Formula	Space group	Functional	Calculated bandgap [eV]
SnGeMoO6	P42nm	HSE06	1.88
Rh5IrIn6	P2/m	HSE06	0.00
C8H6CrO3	P21/c	HSE06	4.82
CsMgTiI6	C2	HSE06	2.40